Hg₂ZnTe₃ (Cc, monoclinic), temperature: 300
functional: GGA-PBEsol
share of the heat-carrying phonons' scattering that is by four-phonon collisions at 300 K by the Boltzmann equation in PBEsol: 32.3 %
free path beyond which half of the heat is carried at 300 K by the Boltzmann equation in PBEsol: 124.4 nm

Si₂Te (P2/c, monoclinic)
functional: HSE06+D3
volume: 24 Å³/atom

Sc₂MgZn₃ (P4/mmm, tetragonal), (111) facet
functional: r²SCAN
work function: 3.8 eV

Tm2Hg (Pnma), (201) surface
functional: r²SCAN+rVV10
surface energy: 1.5 J/m2

Sr₃Ta₄O₁₂ (Im-3m, cubic)
functional: r²SCAN
density: 7.67 g/cm³
energy above competing phases: 26 meV/atom
cohesive energy: 6.98 eV/atom
states at Fermi level: 0.18 per eV per atom

Zn2GeSe4 (I-4), (001) surface
functional: r²SCAN
surface energy: 0.5 J/m2

NaTi(HPO4)(PO4) (Pc), temperature: 300
functional: r²SCAN+U
lattice thermal conductivity along c at 300 K by the Boltzmann equation in r2SCAN+U: 2.18 W/(m K)

GaAsO4 (P21/c)
functional: DD-r²SCANH with spin-orbit coupling
calculated band gap: 4.2 eV

Sr5P8 (C2/m)
functional: HSE
calculated least direct gap: 1.91 eV

TiSe₂ (P-6m2, hexagonal)
functional: r²SCAN+rVV10
density: 5.16 g/cm³
energy above competing phases: 133 meV/atom
cohesive energy: 4.61 eV/atom
states at Fermi level: 0.18 per eV per atom
expt.: TiSe2 (P-3m1): cohesive energy = 4.49 eV per atom (heats of formation); TiSe2 (hexagonal, P-3m1): density = 5.26 g/cm³

Sc₃Mo₄ (R-3m, rhombohedral)
functional: r²SCAN
remark: the magnetic order is undecided
largest atomic moment: 0.28 μB
magnetisation: 0.09 T
size of the spin polarisation at Fermi level: 18 %
lead of parallel spins over the best other order: 2 meV per magnetic atom

Bi₂MgO₆ (P4₂/mnm, tetragonal)
functional: HSE
magnetic moment: 0.0 μB/atom

KPt2S3 (R-3m), temperature: 300, mass of: K, mass: 7.0
functional: Boltzmann equation in the hybrid HSE06, with K's mass set to 7
mean lattice thermal conductivity at 300 K by the Boltzmann equation in HSE06, with one element's mass changed: 8.04 W/(m K)
lattice thermal conductivity in its best direction at 300 K by the Boltzmann equation in HSE06, with one element's mass changed: 11.67 W/(m K)
lattice thermal conductivity in its worst direction at 300 K by the Boltzmann equation in HSE06, with one element's mass changed: 0.77 W/(m K)
ratio of the best direction's lattice thermal conductivity to the worst's at 300 K by the Boltzmann equation in HSE06, with one element's mass changed: 15.25
mean lattice thermal conductivity with one isotope of each element at 300 K by the Boltzmann equation in HSE06, with one element's mass changed: 8.08 W/(m K)
mean width of the phonons, as a share of their frequency, at 300 K by the Boltzmann equation in HSE06, with one element's mass changed: 1.80 %

Ca₂Hf₇O₁₆ (R-3, rhombohedral)
functional: HSE
remark: without LO-TO splitting
highest zone-center phonon: 805 cm-1

Ti₂GeSi₃ (Amm2, orthorhombic)
functional: r²SCAN
magnetic moment: 0.0 μB/atom

graţianite (Bi₂MnS₄)
functional: r²SCAN+rVV10
magnetic moment: 0.0 μB/atom

BaY2F8 (C2/m)
functional: r²SCAN
formation energy: -4.4 eV/atom

Ga₂SbP (I-42d, tetragonal)
functional: r²SCAN+rVV10
lattice thermal conductivity in its best direction at 300 K by the Boltzmann equation in r2SCAN: 28.33 W/(m K)
rise in the lattice thermal conductivity in r2SCAN with dispersion forces at 300 K with one isotope of each element: 4.01 %

Hf2ZrN4 (Pnma)
functional: r²SCAN+rVV10
calculated band gap: 1.4 eV

Ir₂BrCl₅ (Cm, monoclinic)
functional: HSE
calculated band gap: 3.2 eV

LaPdSn (P-62m, hexagonal)
functional: r²SCAN
shear modulus: 41 GPa
Young's modulus: 107 GPa

Sr₂CaRh (Cmcm, orthorhombic)
functional: linear response in r²SCAN
electron-phonon coupling λ in r2SCAN, with any correction for spin-orbit coupling: 0.18

RaMg₂Sb₂ (P-3m1, trigonal)
functional: optB86b-vdW
volume: 33 Å³/atom

Mn3AlC (Pm-3m)
functional: GGA-PBEsol
bulk modulus: 239 GPa

Sr₃(BO₃)₂ (R-3c, rhombohedral)
functional: Boltzmann equation in r²SCAN
share of the lattice thermal conductivity that is tunnelling between modes at 300 K by the Boltzmann equation in r2SCAN: 35.16 %
ratio of the lattice thermal conductivity in r2SCAN at 300 K in the best direction to that in the worst: 1.13
lattice thermal conductivity in r2SCAN at 300 K in the worst direction: 1.25 W/(m K)
mean width of the phonons, as a share of their frequency, in r2SCAN at 300 K: 4.5 %
mean lattice thermal conductivity at 300 K by the Boltzmann equation in r2SCAN: 1.36 W/(m K)

Ni3InGa2 (P6/mmm)
functional: r²SCAN
magnetic moment: 0.0 μB/atom

9M-BaIrO₃
functional: r²SCAN
density: 8.93 g/cm³
energy above competing phases: 11 meV/atom
cohesive energy: 5.33 eV/atom
states at Fermi level: 0.31 per eV per atom
expt.: BaIrO3 (9R, C2/m): density = 8.84 g/cm³ (crystallographic density)

Zr₃Co₈Ga (R3m, rhombohedral)
functional: r²SCAN+DMFT at 600 K with a fixed double counting
remark: with mostly assumed scattering
paramagnet's electronic thermal conductivity at 600 K by DMFT: 14.4 W/(m K)

La₂SnTe (R-3m, rhombohedral)
functional: r²SCAN
formation energy: -1.4 eV/atom

LaNiSi2 (Cmcm), (110) surface, no spin
functional: GGA-PBEsol
surface energy: 1.5 J/m2

Zr₅CuPb₃ (P6₃/mcm, hexagonal)
functional: the Boltzmann equation for a metal (on r²SCAN's electron-phonon coupling, with PBEsol's spin-orbit correction)
mean free path of electrons at 300 K in r2SCAN, with any correction for spin-orbit coupling: 2.3 nm
phonon-limited resistivity at 300 K in r2SCAN, with any correction for spin-orbit coupling: 95.43 μΩ cm
resistivity at 300 K of a square wire 8 nm wide in r2SCAN, with any correction for spin-orbit coupling: 47.3 μΩ cm
Drude lifetime of the electrons at 300 K: 7.53 fs
ratio of the highest to the lowest resistivity by direction in r2SCAN, with any correction for spin-orbit coupling: 5.75
phonon-limited resistivity at 300 K along the best direction in r2SCAN, with any correction for spin-orbit coupling: 42.88 μΩ cm

Ca₃Nb₆O₁₁ (P-3m1, trigonal)
functional: r²SCAN+rVV10
magnetic moment: 0.0 μB/atom